model SiOCH: methylated a-SiO<sub>2</sub>, 2.8 Si-CH<sub>3</sub> nm⁻², 1.4 OH nm⁻², reaction Ru(tmm)(CO)3 → Ru(tmm)(CO)2* + CO (Ru(tmm)(CO)3 = tricarbonyl(trimethylenemethane)ruthenium) at a full inhibitor layer of (dimethylamino)dimethyl(3,3,3-trifluoropropyl)silane (bound by SiMe2(C2H4CF3)(NMe2) + H* → SiC5H10F3* + C2H7N; 0.7 per nm²), cell footprint 1.45 nm², gas pressure set to 10 Pa; transition-state theory on optB88-vdW//r2SCAN+rVV10 (remark: not checked against measurements; one patch of a glass that a learned potential made; the slab may have a lower form; with estimated vibrations); log10 of the net rate per site in s⁻¹ at 150 °C, ignoring competing reactions: -14.8; log10 of the net rate per site in s⁻¹ at 250 °C, ignoring competing reactions: -12.0; log10 of the net rate per site in s⁻¹ at 350 °C, ignoring competing reactions: -10.1
3-atom rhodium cluster on the (111) surface of platinum, lowest-energy isomer identified, without surface reaction; RPBE (remark: the same calculation in r2SCAN+rVV10 missed its lab check); energy released per atom when isolated adatoms aggregate into the cluster (positive if exothermic): 0.41 eV; energy cost of splitting off one atom as an isolated adatom: 0.70 eV; per-atom energy with the bulk metal as zero: 0.97 eV; energy released per atom on forming the adsorbed cluster from free gas-phase atoms (positive if exothermic): 4.01 eV